Computed values

- quartz (SiO₂) [No. 154], Cr atom occupying a Si lattice site (CrSi), in its lowest form at each charge: HSE (remark: not checked against measurements) (-1/0) defect level above the top of the valence band 4.62 eV, linear pressure coefficient of ε(0/-1) − E_VBM 71 meV/GPa, pressure coefficient of the (0/-1) transition level relative to the conduction band, as depth below the CBM 34 meV/GPa
- free-standing 2H-MoS₂ monolayer with an adsorbed Fe atom: dielectric-dependent range-separated hybrid r2SCAN (remark: a charge is only barely stable; such values missed their lab check) (-1/0) defect level above the top of the valence band 2.74 eV, (-1/0) defect level below the bottom of the conduction band 0.01 eV, charge-state transition energy E(0/-1) on the absolute vacuum scale -3.92 eV
- alpha-Al₂O₃ [No. 167], Ag atom occupying an Al lattice site (AgAl), in its lowest form at each charge: HSE (remark: not checked against measurements) (-1/0) defect level above the top of the valence band 2.91 eV, linear pressure coefficient of ε(0/-1) − E_VBM 16 meV/GPa, pressure coefficient of the (0/-1) transition level relative to the conduction band, as depth below the CBM 35 meV/GPa
- one additional Ru atom in an amorphous borosilicate network with four B atoms per 15 Si atoms, mean over cells' lowest sites: r²SCAN (remark: not checked against measurements; the glass is a bond-switching model; inside a band) (+2/+3) defect level above the top of the valence band -1.00 eV
- w-AlN, O atom occupying a N lattice site next to a Hf atom occupying an Al lattice site (ON–HfAl), in its lowest form at each charge: HSE (remark: not checked against measurements) (0/+1) defect level above the top of the valence band 4.19 eV, linear pressure coefficient of ε(+1/0) − E_VBM 22 meV/GPa, pressure coefficient of the (+1/0) transition level relative to the conduction band, as depth below the CBM 21 meV/GPa
- A-type La₂O₃, interstitial Ru atom (Ruᵢ): DD-RSH-CAM (remark: a lower state may be missing; less sure for a partly filled d or f shell; r2SCAN misplaces the host's 4f levels; an unsure finite-size correction; the host's gap may be too wide; this method missed its lab check) (+4/+5) defect level above the top of the valence band 1.51 eV, (+4/+5) defect level below the bottom of the conduction band 4.77 eV
- monoclinic HfO₂, As atom occupying an O lattice site (AsO), on the O site with 3 Hf neighbours at a mean 2.08 Å, net spin 0 μB at charge +3 and 1 μB at charge +2, in a metastable form at charge +3: DD-r2SCAN (remark: it has rearranged away from the named sites; one charge is never the lowest (negative U)) (+2/+3) defect level above the top of the valence band 3.00 eV, (+2/+3) defect level below the bottom of the conduction band 3.58 eV
- substitutional defect Mn_Zr in an unsupported 1T-ZrSe₂ sheet one monolayer thick: dielectric-dependent range-separated hybrid r2SCAN (remark: such values missed their lab check) (-1/0) defect level above the top of the valence band 0.84 eV, (-1/0) defect level below the bottom of the conduction band 0.99 eV, charge-state transition energy E(0/-1) on the absolute vacuum scale -5.66 eV, (-2/-1) defect level above the top of the valence band 1.31 eV, (-2/-1) defect level below the bottom of the conduction band 0.51 eV, charge-state transition energy E(-1/-2) on the absolute vacuum scale -5.19 eV
- same-plane pair of adjacent selenium vacancies in an isolated GaSe monolayer: dielectric-dependent range-separated hybrid r2SCAN (remark: such values missed their lab check) (-1/0) defect level above the top of the valence band 2.07 eV, (-1/0) defect level below the bottom of the conduction band 1.67 eV, charge-state transition energy E(0/-1) on the absolute vacuum scale -4.72 eV, (-2/-1) defect level above the top of the valence band 3.00 eV, (-2/-1) defect level below the bottom of the conduction band 0.74 eV, charge-state transition energy E(-1/-2) on the absolute vacuum scale -3.79 eV
- wurtzite ZnO, interstitial H atom next to a Zn vacancy (Hᵢ–V_Zn), in its lowest form at each charge: HSE (remark: not checked against measurements) (0/+1) defect level above the top of the valence band 0.27 eV, linear pressure coefficient of ε(+1/0) − E_VBM -24 meV/GPa, pressure coefficient of the (+1/0) transition level relative to the conduction band, as depth below the CBM 40 meV/GPa
- rutile GeO₂ [No. 136], oxygen–germanium divacancy (VO–VGe), in its lowest form at each charge: DD-r2SCAN (remark: not checked against measurements) (-2/-1) defect level above the top of the valence band 2.31 eV, linear pressure coefficient of ε(-1/-2) − E_VBM 6 meV/GPa, pressure coefficient of the (-1/-2) transition level relative to the conduction band, as depth below the CBM 46 meV/GPa
- cubic BAs [F-43m], interstitial H: r2SCAN with HSE06 band edges (remark: not checked against measurements) (0/+1) defect level above the top of the valence band 0.67 eV, (0/+1) defect level below the bottom of the conduction band 1.16 eV, (-1/0) defect level above the top of the valence band 1.06 eV, (-1/0) defect level below the bottom of the conduction band 0.77 eV
- Zr_Mo–V_Se complex in free-standing monolayer 2H-MoSe₂: dielectric-dependent range-separated hybrid r2SCAN (remark: such values missed their lab check) (-2/-1) defect level above the top of the valence band 1.80 eV, (-2/-1) defect level below the bottom of the conduction band 0.64 eV, charge-state transition energy E(-1/-2) on the absolute vacuum scale -4.19 eV
- ZrSiO4 [I41/amd], Bi on Zr's site: DD-RSH-CAM (remark: spin-orbit coupling matters here, and is left out; a charge may not be stable; this method missed its lab check) (0/+1) defect level above the top of the valence band 2.71 eV, (0/+1) defect level below the bottom of the conduction band 5.26 eV, (-1/0) defect level above the top of the valence band 2.77 eV, (-1/0) defect level below the bottom of the conduction band 5.21 eV
- S atom adsorbed on the surface of a freestanding 1T-SnS₂ monolayer: HSE (remark: one charge is never the lowest in HSE06 (negative U); such values missed their lab check) (+1/+2) defect level above the top of the valence band 0.79 eV, (+1/+2) defect level below the bottom of the conduction band 1.74 eV, charge-state transition energy E(+2/+1) on the absolute vacuum scale -6.66 eV, (0/+1) defect level above the top of the valence band 0.68 eV, (0/+1) defect level below the bottom of the conduction band 1.85 eV, charge-state transition energy E(+1/0) on the absolute vacuum scale -6.77 eV
- Al_ad on free-standing ML GaS: HSE (remark: such values missed their lab check) (0/+1) defect level above the top of the valence band 2.48 eV, (0/+1) defect level below the bottom of the conduction band 0.76 eV, charge-state transition energy E(+1/0) on the absolute vacuum scale -4.30 eV, (-1/0) defect level above the top of the valence band 2.54 eV, (-1/0) defect level below the bottom of the conduction band 0.70 eV, charge-state transition energy E(0/-1) on the absolute vacuum scale -4.24 eV
- wurtzite BeO [No. 186], interstitial B atom (Bᵢ): DD-RSH-CAM (remark: a lower state may be missing; the host's gap may be too wide; this method missed its lab check) (0/+1) defect level above the top of the valence band 6.80 eV, (0/+1) defect level below the bottom of the conduction band 4.88 eV, (-1/0) defect level above the top of the valence band 8.13 eV, (-1/0) defect level below the bottom of the conduction band 3.55 eV, (-3/-1) defect level above the top of the valence band 8.88 eV, (-3/-1) defect level below the bottom of the conduction band 2.80 eV
- HfZrO₄ [No. 4], Zn atom occupying a Hf lattice site (ZnHf), an ordered alloy: G0W0 from r2SCAN + r2SCAN relaxation energies (remark: the host's gap may be too narrow; the carriers probably lie mostly on the host's atoms; a doubtful quasiparticle; not converged with the cell's size; not checked against measurements) (-2/0) defect level above the top of the valence band 1.25 eV
- Ga atom dissolved interstitially in amorphous AlN, mean over cells' lowest sites: DD-PBE0 on r2SCAN geometries (remark: not checked against measurements; a learned potential made the glass; charge or spin leaves the guest in some cells) (0/+1) defect level above the top of the valence band 3.14 eV
- cubic Sc₂O₃, C atom occupying a Sc lattice site (CSc), on the 24d site with 6 O neighbours at a mean 2.12 Å: G0W0 from r2SCAN + r2SCAN relaxation energies (remark: the host's gap may be too narrow; not converged with the cell's size; not checked against measurements) (-1/+1) defect level above the top of the valence band 4.63 eV
- Zr on W's site beside a vacancy of Se in free-standing monolayer 2H-WSe2: rev-vdW-DF2 (remark: such values missed their lab check) (-2/-1) defect level above the top of the valence band 1.34 eV, (-2/-1) defect level below the bottom of the conduction band 0.26 eV, charge-state transition energy E(-1/-2) on the absolute vacuum scale -3.97 eV
- ferroelectric LiTaO₃, Mo atom occupying a Li lattice site (MoLi): DD-RSH-CAM (remark: less sure for a partly filled d or f shell) (-1/+1) defect level above the top of the valence band 5.52 eV, (-1/+1) defect level below the bottom of the conduction band 1.11 eV
- ferroelectric LiNbO₃, N atom occupying an O lattice site (NO): HSE (remark: the host's gap is unsure; not checked against measurements) (-1/+4) defect level above the top of the valence band 2.40 eV, (-1/+4) defect level below the bottom of the conduction band 2.83 eV
- 2H-MoTe₂, interstitial Zn atom (Znᵢ): HSE (remark: a lower state may be missing; this method missed its lab check) (+1/+2) defect level above the top of the valence band 0.45 eV, (+1/+2) defect level below the bottom of the conduction band 0.75 eV